{"compound": "Y2OTe2", "space_group": "P-6m2", "system": "+1% uniaxial strain along [0001]", "method": "HSE06 hybrid DFT", "theoretical energy band gap [eV]": 1.15}
{"compound": "cubic HAlO2", "space_group": "#205", "system": "starting from the P213 structure", "method": "HSE06@PBE", "theoretical energy band gap [eV]": 7.34}
{"compound": "β-Si3N4", "system": "ε_[0001] = +0.8%, uniaxial", "experiment": "unstrained Si3N4 (amorphous): band gap 5.0 eV (approximate value)", "method": "HSE06@PBE", "theoretical energy band gap [eV]": 5.54}
{"compound": "orthorhombic Mg3HgSTe3", "space_group": "#25", "system": "ε_[100] = -0.5%, uniaxial", "method": "PBE0+D3(BJ)-ATM", "theoretical energy band gap [eV]": 2.62}
{"compound": "monoclinic Mg2HgIn2Ga", "space_group": "#6", "method": "DFT (PBEsol)", "theoretical energy band gap [eV]": 0.00}
{"compound": "trigonal ordered Cd0.5Zn0.5S", "space_group": "#156", "system": "ε_biax = -1.2% in the (10-10) plane", "method": "mBJ", "theoretical energy band gap [eV]": 2.63}
{"compound": "SnSiC2", "space_group": "P63mc", "system": "-0.5% uniaxial strain along [0001]", "method": "GW (G0W0 from PBE)", "theoretical energy band gap [eV]": 1.74}
{"compound": "CdSe", "space_group": "Fm-3m", "system": "+1.2% uniaxial strain along [111]", "experiment": "unstrained CdSe (P63mc): band gap 1.8 eV (0 K)", "method": "SCAN", "theoretical energy band gap [eV]": 0.00}
{"compound": "trigonal ordered AlP0.5As0.5", "space_group": "#156", "system": "ε_[0001] = -3%, uniaxial", "method": "GW (G0W0 from PBE)", "theoretical energy band gap [eV]": 2.24}
{"compound": "LuCo4B", "space_group": "P6/mmm", "system": "on the lattice of YCo4B", "method": "DFT (PBEsol)", "theoretical energy band gap [eV]": 0.00}
{"compound": "trigonal LaBiS3", "space_group": "#156", "system": "cell parameters taken from LaYS3", "method": "DFT (PBEsol)", "theoretical energy band gap [eV]": 1.43}
{"compound": "iridarsenite (IrAs2)", "experiment": "optical gap 1.0 eV (300 K, direct, approximate)", "method": "DFT-LDA", "theoretical energy band gap [eV]": 0.82}